| compound | symmetry | case | functional | theoretical bandgap energy [eV] |
|---|---|---|---|---|
| C8La | P6/mmm, no. 191 | (10-11)-oriented surface, 9.5 Å thick layer | DFT (LDA) | 0.00 |
| Mn3Fe2Co2 | R3m | (11-20) surface, 6.0 Å film | DFT (r2SCAN) | 0.00 |